Simulation summary

compound, case, functional, remark, stable charge state at the VBM of amorphous InGaZn₄O₇ [e], "q(E_F = E_CBM), a-InGaZn₄O₇ [e]"
N_O-H complex near the a-Al₂O₃/a-InGaZn₄O₇ interface, "depth in a-Al₂O₃ = 0.3 Å, relative to interface 1", TASK, one site in one model; shallow levels aren't counted; a charge that is stable in HSE06 wasn't tried in r2SCAN, 1, 0.00